First-principles data

| Formula | Space group | System | Theory | Remark | Result |
|---|---|---|---|---|---|
| triclinic ordered YTa0.5Nb0.5O4 | No. 1 | point defect N_O (site 3 of 8), 1 in 24 | r²SCAN+rVV10 | - | net μ_spin per cell 1 Bohr magnetons; largest single-site spin moment (m_max) 0.646 Bohr magnetons |
| rhombohedral BiFeO6SrTi | No. 146 | point defect F_O (next to 1 Fe and 1 Ti), 1 in 24 | r²SCAN+rVV10 | not the ground state | net μ_spin per cell 19 Bohr magnetons; largest single-site spin moment (m_max) 3.979 Bohr magnetons |
| β-MgMoO4 | C2/m | Bi substituting for Mo (site 1 of 2), 1 in 4 | WC | - | net μ_spin per cell 1 Bohr magnetons; largest single-site spin moment (m_max) 0.349 Bohr magnetons |
| GaAl3Sb4 | Cc | Ti substituting for Al (site 1 of 3), 1 in 12 | PBEsol | - | net μ_spin per cell 1 Bohr magnetons; largest single-site spin moment (m_max) 0.826 Bohr magnetons |
| MgY2HfO6 | R3 | neutral Mg-on-Hf antisite, 40-atom cell | PBEsol | - | net μ_spin per cell 2 Bohr magnetons; largest single-site spin moment (m_max) 0.196 Bohr magnetons |
| alpha-gallium monotelluride | - | point defect Hg_Ga (site 1 of 3), 1 in 18 | mTASK | doubtful | net μ_spin per cell 0.355 Bohr magnetons; largest single-site spin moment (m_max) 0.041 Bohr magnetons |
| tetragonal Ba2BiCuO6 | No. 139 | point defect V_Bi^{×}, 40-atom cell | HSE06 | doubtful | net μ_spin per cell 1 Bohr magnetons |
| trigonal Ca2RaSb2 | No. 164 | point defect S_Sb, 1 in 12 | PBEsol | doubtful | net μ_spin per cell 0.319 Bohr magnetons; largest single-site spin moment (m_max) 0.010 Bohr magnetons |
| Ba3SiO5 | P-43m | Bi substituting for Si, 1 in 4 | OFR2 | - | net μ_spin per cell 1 Bohr magnetons; largest single-site spin moment (m_max) 0.170 Bohr magnetons |
| trigonal Co6CuNi7 | No. 156 | point defect Ag_Ni (site 6 of 7), 14.3% Ag | r2SCAN | doubtful | net μ_spin per cell 14.82 Bohr magnetons |
| tetragonal AsB2P | No. 115 | point defect V_As^{×}, 32-atom cell | PBEsol | doubtful: the moment doesn't fit the electron count, so bands are partly filled on this k-mesh | net μ_spin per cell 0.876 Bohr magnetons; largest single-site spin moment (m_max) 0.034 Bohr magnetons |
| TlGaF6 | R-3 | Zn substituting for Ga, 1 in 4 | DD-PBE0 | - | net μ_spin per cell 1 Bohr magnetons |